Simulation summary

compound, space group, case, functional, result
(110)-oriented intermetallic TiAgCuAl surface, No. 99, 4.0 Å thick, DFT-LDA, density of states N(E) averaged over approximately E_F ± 0.2 eV 1.125 states/eV per atom
Ag3PSe4, No. 31, "sulfur dopant on a selenium site (site 1 of 3), sublattice concentration 1/16", HSE06 hybrid DFT, calculated largest spacing between adjacent energy levels near the Fermi level 1.360 eV; calculated energy gap between occupied and unoccupied states 1.360 eV
(100)-oriented ordered In0.2Ga0.8P surface, No. 119, 3.9 Å thick, DFT (PBEsol), ionisation energy 5.4 eV
intermetallic Ta3W2Mo4, No. 164, "neutral missing tungsten atom, 36-atom host supercell", r2SCAN meta-GGA, maximum change in position of a host atom 0.074 angstrom